orthorhombic LaPd4Zn [Cmmm] / PBEsol / lowest zone-center optical phonon frequency (negative if imaginary): 57.82 1/cm
rhombohedral InGaB2N4 [R3m] / PBEsol (remark: doubtful) / mean clamped-ion dielectric constant: 6.981 / n_avg (long-wavelength limit, mean over directions): 2.642